Calculated properties

When heavily Zn-doped γ-InSe (R3m), [Zn] = 1.1×10²¹ cm⁻³ (6.25% of In sites) (bulk van der Waals crystal, ordered neutral dopants on the site next to 3 Se and 1 In in the layer's lower half along z, lattice fixed at undoped-host r2SCAN+rVV10 values, 3m site, without spin-orbit coupling) is calculated with TASK on r2SCAN+rVV10 geometries (remark: not checked against measurements; another form is close in energy, and other methods may prefer it), the fraction of the conduction band edge state on zinc is 0.8 % and the exchange splitting of the conduction band minimum (minority minus majority spin) is 0.005 eV.
We ran rev-vdW-DF2 on atomic H adsorbed on Co/Si-terminated CoSi(100) precovered with 10.2 H per nm² (surface cell area 1.56 nm²) and found that its d(H_ads–Co_surf), shortest is 1.48 Å.
We ran r2SCAN on Co_Y in cubic yttrium oxide (Ia-3, no. 206) (Y site type: 6 × O at mean 2.28 Å, spin polarization 3 μB at q = -1 and 2 μB at q = -2, metastable minimum used for q = -1) (remark: such energies were too low in their lab check) and found that its vertical photoionization energy for electron emission from charge state -2 is 2.09 eV.
We ran DD-PBE0 on HSE06 geometries on Ge on Al's site next to Hf on Al's site in alpha-Al2O3 (R-3c) (charge -1, spin 1/2, about C3 symmetry, nucleus: O with 2 Al at 1.78 to 1.79 Å and 1 Hf at 2.00 Å, 2.66 Å from the atom with the most spin, mean of 3 alike) and found that its Fermi contact hyperfine coupling a_iso of ¹⁷O is -4.33 MHz, its A_dip(¹⁷O) (A∥ = A_iso + 2A_dip) is -2.77 MHz, its ¹⁷O quadrupolar coupling constant CQ is -3.61 MHz and its atomic spin population (Voronoi partitioning) is 0.022 electrons.
When an In atom (bonded to 6 O; 2.47 Å from the defect) at interstitial H (charge -1; as a hydroxyl; nearest metals In at 2.5 Å, In at 2.5 Å, In at 2.5 Å, Ga at 2.9 Å and Ga at 3.1 Å) in amorphous In-Ga oxide (In:Ga = 1:2) is calculated with HSE06 on r2SCAN geometries (remark: such values missed their lab check, which had only other elements; a learned potential made the glass; metals trap two of the electrons, and in HSE06 such forms are almost never as stable as charge +1; includes a lasting rearrangement of the glass), the ¹¹⁵In NQCC (C_Q) is 183 MHz.
We ran rev-vdW-DF2 on the reaction of adsorbed Ni(CH2CHCH2) with adsorbed H to give adsorbed Ni and adsorbed CH3CHCH2 on the Al-terminated (100) surface of NiAl and found that its length of the breaking Ni-C bond in the transition state is 2.40 Å, its length of the forming C-H bond in the transition state is 1.68 Å, its magnitude of the TS imaginary frequency with the slab atoms held fixed is 882 cm^-1, its net Bader charge of the adsorbate at the transition state is -3.03 e and its zero-point vibrational energy correction to the forward reaction barrier is -0.04 eV.
We ran PBEsol on HSE06 geometries on Sc_C in C (carbon) (Fd-3m, no. 227) (Q = 0, S = 1/2, point group ~Cs) and found that its net spin magnetization summed over all C sites is 0.85 electrons and its net spin magnetization summed over all Sc sites is 0.15 electrons.
We ran PBEsol on r2SCAN geometries on vanadium diffusion by exchange with a vacancy in Ti3SiC2 (titanium silicon carbide) (P6_3/mmc, no. 194) (substituting for Si, as a complex with a vacant Si site) and found that its local magnetic moment on V in the transition state is 0.16 Bohr magnetons.